crystal  symmetry  functional  remark  result
MnIn2AlO6  P-6m2, no. 187  DFT-r2SCAN  the magnetic order is undecided  max. atomic moment 3.08 Bohr magnetons; Js 0.00 T
Co3Ga2  R-3m  r²SCAN+rVV10  the magnetic order is undecided  max. atomic moment 2.24 Bohr magnetons; Js 0.69 T; absolute spin polarisation at the Fermi level 16 %; energy of the lowest non-ferromagnetic order relative to the ferromagnetic state 3 meV per magnetic atom
NiAs2O4  P42/mbc, no. 135  r²SCAN+U  -  max. atomic moment 1.70 Bohr magnetons; Js 0.00 T; energy of the lowest non-ferromagnetic order relative to the ferromagnetic state -7 meV per magnetic atom
ZrTiVO6  Pca21, no. 29  r²SCAN+U  the magnetic order is undecided  max. atomic moment 0.77 Bohr magnetons; Js 0.12 T; energy of the lowest non-ferromagnetic order relative to the ferromagnetic state 0.0 meV per magnetic atom
Nb3VN4  P63/mmc, no. 194  DFT-r2SCAN  -  max. atomic moment 1.39 Bohr magnetons; Js 0.00 T; absolute spin polarisation at the Fermi level 0.00 %; energy of the lowest non-ferromagnetic order relative to the ferromagnetic state -158.8 meV per magnetic atom
CrB2C2  Pnnm  DFT-r2SCAN  -  max. atomic moment 2.02 Bohr magnetons; Js 0.00 T; absolute spin polarisation at the Fermi level 0.00 %; energy of the lowest non-ferromagnetic order relative to the ferromagnetic state -17 meV per magnetic atom
Li2Mn2GaTe5  P1  DFT-r2SCAN  -  max. atomic moment 4.25 Bohr magnetons; Js 0.34 T; absolute spin polarisation at the Fermi level 100 %; energy of the lowest non-ferromagnetic order relative to the ferromagnetic state 32 meV per magnetic atom
YFeZnGe2  P3m1, no. 156  DFT-r2SCAN  -  max. atomic moment 3.09 Bohr magnetons; Js 0.00 T; absolute spin polarisation at the Fermi level 0.00 %; energy of the lowest non-ferromagnetic order relative to the ferromagnetic state -166 meV per magnetic atom
FeHgSn2  P-3m1  DFT-r2SCAN  -  max. atomic moment 2.69 Bohr magnetons; Js 0.00 T; absolute spin polarisation at the Fermi level 0.00 %; energy of the lowest non-ferromagnetic order relative to the ferromagnetic state -14 meV per magnetic atom
TaNb2Se5  Cmcm, no. 63  r²SCAN+rVV10  the magnetic order is undecided  max. atomic moment 1.03 Bohr magnetons; Js 0.00 T; absolute spin polarisation at the Fermi level 0.00 %; energy of the lowest non-ferromagnetic order relative to the ferromagnetic state -4 meV per magnetic atom
rutile-type PdF2  -  DFT-r2SCAN  -  max. atomic moment 1.33 Bohr magnetons; Js 0.00 T; energy of the lowest non-ferromagnetic order relative to the ferromagnetic state -121 meV per magnetic atom
Ni2O3  Ia-3, no. 206  r²SCAN+U  -  max. atomic moment 1.19 Bohr magnetons; Js 0.49 T; absolute spin polarisation at the Fermi level 100 %; energy of the lowest non-ferromagnetic order relative to the ferromagnetic state 28 meV per magnetic atom